First-principles data

Cl-terminated Si0.5Ge0.5(100)-(2×1) (one Cl per dimer atom), Si2H6 adsorbed, 1.22 nm² surface unit cell; ωB97M-V//r2SCAN+rVV10 (remark: not checked against measurements; a lower, reacted state exists; one random arrangement of the alloy); molecular ΔE_ads (negative for binding): -0.28 eV
MoO2Cl2 adsorbed on hydroxylated bixbyite Y2O3(111), with 3.1 bridging OH per nm², coverage 0.52 per nm², intact; r2SCAN+rVV10 (remark: at best metastable, as a reacted form is lower in r2SCAN+rVV10); adsorbate net charge from Bader analysis: -0.48 e; vacuum energy level shift on adsorption: 1.04 eV
HCN adsorbed on Al/Ir-terminated IrAl(110); detailed balance with unit sticking on rev-vdW-DF2 (remark: this method missed its lab check on binding energies); desorption rate constant at 200 °C, log10(k/s⁻¹): 4.0; desorption rate constant at 300 °C, log10(k/s⁻¹): 6.2; desorption rate constant at 400 °C, log10(k/s⁻¹): 7.7
Hf0.5Zr0.5O2 in the polar orthorhombic Pca2_1 phase, (001) film with εxx = εyy = -1% in the film plane, one quasirandom Hf16Zr16O64 supercell, monodomain, index 1 for the long axis, index 3 for the polarization direction relative to fluorite; r2SCAN+rVV10 (remark: not checked against measurements); C11: 436 GPa; C22: 411 GPa; C33: 408 GPa; C23: 141 GPa; C13: 131 GPa; C12: 181 GPa
gas-phase reaction Pt(acac)2 → Pt(acac) + acac, acac: acetylacetonato; PBE0-D3(BJ) (remark: not checked against measurements); ΔH_diss(298 K) of the bond: 459.7 kJ/mol; ΔS_rxn at 298 K and 1 bar: 243 J/(mol K)
O-site N dopant in amorphous InGaZnO (In/Ga/Zn = 2/1/2), oxygen site, original nearest neighbors: Ga 1.90 Å, In 2.04 Å, In 2.11 Å; HISS (remark: a learned potential made the glass; not checked against measurements, and a related check on crystals missed; a single hole may be bound too weakly; one site in one model); (+1/0) thermodynamic transition level below the conduction band edge: 1.16 eV; (0/-1) thermodynamic transition level below the conduction band edge: 1.61 eV; (+1/0) thermodynamic transition level above the valence band edge: 1.98 eV; (0/-1) thermodynamic transition level above the valence band edge: 1.53 eV
one In atom on free-standing graphene with a divacancy whose 4 rim atoms are each terminated by one H, at the site where it adsorbs; r2SCAN+rVV10; Bader charge of In: 0.62 e; minimum In–C distance: 2.62 Å
wurtzite GaN [P6_3mc, hexagonal], Mn-on-Ga substitution, charge 0, spin 2, about C3v symmetry, nucleus: Ga with 4 N at 1.93 to 1.96 Å, 3.19 Å from the atom with the most spin, mean of 6 alike; DFT-HSE06 (remark: the sign means little, as η is near 1); ⁶⁹Ga quadrupole coupling constant: 4.47 MHz; quadrupole asymmetry parameter: 0.96
bare Ge(100) slab with buckled Ge–Ge dimers in p(2×2) periodicity, SiH4 adsorbed, supercell area 1.28 nm², p_gas = 10 Pa; transition-state theory on r2SCAN+rVV10; log10 of the equilibrium fractional coverage of the molecular (non-dissociated) precursor state at 250 °C, ignoring its reactions: -7.1
a free-standing (010) film of 6 cation layers cut from polar orthorhombic (Pca21) ZrO2, polar axis c, at +3% biaxial strain, bare; r2SCAN+rVV10 (remark: not checked against measurements; it may have no barrier to the lower form; only metastable; the k-mesh can miss a band edge); E_vac − E_VBM averaged over both surfaces: 7.42 eV; EA (average of both surfaces): 3.58 eV; calculated VBM–CBM gap (counting any surface states): 3.84 eV
t-ZrO2 (space group P42/nmc) with 3.12% Si on cation sites and 3.12% uncompensated V_O per O site, unstressed, disorder represented by a single Zr31SiO62 quasirandom cell; r2SCAN+rVV10; mean Born effective charge on Si atoms: 3.70 e; mean Born effective charge on Zr atoms: 5.34 e; mean Born effective charge on O atoms: -2.73 e
silicon–titanium neutral-atom pair in isolation, lowest electronic state found, relative to the separated-atom limit; scalar-relativistic PBE0 (remark: not checked against measurements); V(r = 1.6 Å): 3.165 eV; V(r = 1.8 Å): -0.120 eV; V(r = 2 Å): -1.324 eV
scission of surface-bound CH2NH2 into surface-bound CH2 and NH2 on the Al/Co termination of CoAl(110); r2SCAN+rVV10//rev-vdW-DF2 (remark: not checked against measurements; the slab's lower magnetic state isn't used); reaction energy at infinite separation of the adsorbed species: -0.48 eV
the aqueous cleavage of the Si-N bond of Si(OH)3-NHCH3 (a cluster model of SiCN) by acid hydrolysis with H3O⁺, 3 further explicit waters, etchant at 1 mol/L, associative path; PBE0-D3(BJ)/SMD//B3LYP-D4 (remark: this method missed its lab check); reactant-complex free energy at 25 °C, referenced to the free reactants: -23.1 kJ/mol; ΔG‡(TS1) vs. separated reactants (Si–O formation, 25 °C): -5.4 kJ/mol; ΔG(INT) vs. separated reactants (adduct, 25 °C): -15.2 kJ/mol; free-energy change from the separated reactants to the second transition state (Si–N bond scission accompanied by hydrogen transfer) at 25 °C: 15.4 kJ/mol; ΔGPC relative to isolated reactants (T = 25 °C): -86.8 kJ/mol
amorphous HfO2 with 6.7 OH per nm², reaction C4H9S* + H2 → BuSH + H* at a full inhibitor layer of butanethiol (bound by BuSH + OH* → C4H9S* + H2O; 3.3 per nm²), 1.19 nm² cell; r2SCAN+rVV10 (remark: one patch of a glass that a learned potential made); final-state (FS) bond length of the new H–Hf bond: 1.91 Å
gas-phase reaction ReO3(OH) → ReO3 + OH; a collision-limit estimate on PBE0-D3(BJ) (remark: not checked against measurements); log10(k∞,max/s⁻¹) at 200 °C: -30.3; log10(k∞,max/s⁻¹) at 300 °C: -22.0; log10(k∞,max/s⁻¹) at 400 °C: -16.1
3C-SiC, Te-on-C substitution, q = +1, S = 1/2, n_def = 1 × 10²⁰ cm⁻³, no scattering by free electrons or holes; r2SCAN + T-matrix and Boltzmann transport (remark: this method missed its lab check on dopants that give free carriers; the defect's scattering is probably a little low; leaves out scattering by the defect's spin or reorientation; may not be converged in the phonon mesh); lattice thermal conductivity reduction at room temperature: 64 %; Δ(1/κ) at room temperature: 3.5 m K/kW
parallel-stacked bilayer InSe halfway between the AbbA BccB and AbbA CaaC stackings, atomic planes listed from the bottom, A/B/C for anions and a/b/c for cations; rev-vdW-DF2 in Quantum ESPRESSO on VASP's geometries (remark: not checked against measurements; sensitive to the choice of valence shells); stacking energy relative to AbbA BccB: 17.41 meV per unit cell
AlBr2⁺ formation from gas-phase AlBr2I (e⁻ + AlBr2I → AlBr2⁺ + I + 2e⁻); B2GP-PLYP-D3(BJ)//ωB97X-D3(BJ) (remark: not checked against measurements); thermochemical onset at 0 K: 10.91 eV
a-SiO2 (4.1 OH/nm²), tetrakis(dimethylamido)zirconium adsorbed on a full inhibitor layer of (dimethylamino)trimethylsilane (bound by SiMe3(NMe2) + H* → SiC3H9* + C2H7N; 2.8 per nm²), less one molecule per cell,, 1.45 nm² surface unit cell; optB88-vdW//r2SCAN+rVV10 (remark: not checked against measurements; one patch of a glass that a learned potential made; the slab has a lower form); molecular ΔE_ads (negative for binding): -1.04 eV
tetragonal rutile SnO2, Ga-on-Sn substitution, charge 0, spin 1/2, about C2v symmetry, nucleus: Sn with 6 O at 2.05 to 2.09 Å, 4.84 Å from the atom with the most spin, mean of 4 alike; DFT-HSE06 (remark: the isotropic part lacks core polarization); tin-119 hyperfine tensor eigenvalue with the smallest absolute value: 11.1 MHz; intermediate-magnitude principal value of the ¹¹⁹Sn hyperfine tensor: 13.1 MHz; A(¹¹⁹Sn) principal value (largest in magnitude): 13.2 MHz
fluorinated wurtzite ZnO(10-10) with 11.9 F/nm², top Zn atom (originally bonded to 4 F and 1 O) carrying 1 THF, surface unit cell of 1.34 nm²; r2SCAN+rVV10 (remark: the surface is metastable, as it has a lower form); Bader charge of the Zn atom: 1.47 e; sum of the Bader charges of the ligands: 0.08 e; Zn atom outward displacement: 0.26 Å; length of the shortest bond between Zn and a surface atom: 1.95 Å; residual coordination number of the Zn atom to the surface: 4
N on O's site in amorphous In-Ga oxide (In:Ga = 1:1), at an O site originally bonded to Ga at 1.82 Å, Ga at 2.01 Å, In at 2.16 Å, In at 2.20 Å; HSE06 (relaxed in HSE06) (remark: a learned potential made the glass; not checked against measurements, and a related check on crystals missed; one site in one model; includes a lasting rearrangement of the glass); (0/-1) thermodynamic transition level below the conduction band edge: 0.74 eV; (+1/-1) thermodynamic transition level above the valence band edge: 2.45 eV; (0/-1) thermodynamic transition level above the valence band edge: 1.89 eV
atomic O adsorbed on Al-terminated RuAl(100) precovered with 14.0 O per nm², 1.07 nm² surface supercell; rev-vdW-DF2 (remark: the surface itself rearranges; the layer rearranges into a lower form than its reference; may include a further rebuilding of the surface); q_ads (Bader): -1.61 e; change in surface work function after adsorption: -0.04 eV; largest harmonic frequency of the adsorbed species: 574 cm^-1
bare α-Al2O3(0001), surface O atom (bonded to 3 Al, and to Hf of the adsorbate; 0.1 Å below the adsorbate-free surface's top heavy atom; one of 3 alike) beside intact adsorbed HfCl4, coverage 0.73 per nm²; r2SCAN on r2SCAN+rVV10 geometries (remark: at best metastable, as a reacted form is lower); initial-state Bader charge of O (no core hole): -1.57 e; q_Bader(O) with the core hole (hole charge included): -0.93 e; full span of initial-state O 1s XPS shifts within the set of like atoms (highest − lowest): 0.34 eV
hydrogen-covered 2×1 silicon (001) surface, band of the symmetric B-H stretch of BH2 bonded to Ge and Si (one mode per cell) at the reacting site after the step BH3(g) + H* → BH2* + H2(g) (at a surface Ge atom next to Si), 2.4 nm² supercell; DFT-PBEsol (remark: the product may have lower forms); harmonic frequency: 2462 cm^-1
aqueous [Ce(C6H4O2)(OH)(H2O)4], distorted pentagonal bipyramidal, doublet, ligand bound by 2 phenolic O; ligand, in any protonation state: catecholate; ωB97M-V/SMD//B3LYP-D4 with no outer waters; IAO partial charge of Ce: 1.38 e; intrinsic atomic orbital charge on the catecholate ligand: -1.29 e; average intrinsic atomic orbital (IAO) charge per coordinated water molecule: 0.11 e; IAO partial charge of the OH ligand: -0.54 e; partial charge on the most positive H atom from intrinsic atomic orbital analysis: 0.426 e; Ce spin population: 1.01
gaseous ZnEt(NMe2), name: (dimethylamido)(ethyl)zinc; CCSD(T)//ωB97X-D3(BJ) (remark: not checked against measurements); IE_v: 7.57 eV
gaseous TeH(NMe2); PBE0-D3(BJ); interatomic distance between the central tellurium atom and the hydrogen atom of the ligand: 1.679 Å; interatomic distance between the central tellurium atom and the nitrogen atom of the ligand: 2.016 Å; IAO partial charge of the central Te atom: 0.32 e; Bader partial charge on the Te centre: 0.66 e
gas-phase reaction P(NEt2)3 → PH(NEt2)2 + EtN=CHMe; PBE0-D3(BJ) (remark: not checked against measurements); HTS − H_reactants at 298 K, single step: 243.9 kJ/mol; single-step entropy of the transition state relative to the reactants at 298 K and 1 bar: 2 J/(mol K)
RhAl [Pm-3m, cubic], C interstitial defect, energetically preferred site, surrounded by 2 Al and 4 Rh, C chemical potential from diamond; r2SCAN+rVV10 on rescaled r2SCAN geometries (remark: not checked against measurements); solution energy E_sol excluding zero-point energy: 4.55 eV
(Mg, Nb) co-doped layered hexagonal GaN with 8.33% Mg and 4.17% Nb on the cation sites, layers held flat, unstressed, disorder represented by a single Ga42Mg4Nb2N48 quasirandom cell; r2SCAN+rVV10; effective coordination number of gallium: 3.6; average first-shell bond length of Ga: 1.948 Å; effective coordination number of magnesium: 4.2; average first-shell bond length of Mg: 2.082 Å; effective coordination number of niobium: 4.0; average first-shell bond length of Nb: 1.973 Å